Computed values

According to r2SCAN+rVV10, the reaction Ru(EtCp)2 → RuC14H17* + H* (Ru(EtCp)2 = bis(ethylcyclopentadienyl)ruthenium) at a full inhibitor layer of aniline (bound by aniline → C6H6N* + H*; 1.4 per nm²), less one molecule per cell, on dehydrated a-SiO2 (1.4 free OH nm⁻², strained and exposed Si) (simulation cell cross-section 1.45 nm²) (remark: not checked against measurements; an unconfirmed saddle; one patch of a glass that a learned potential made; the slab has a lower form) has a transition-state energy referenced to the reactants at infinite separation of -0.44 eV.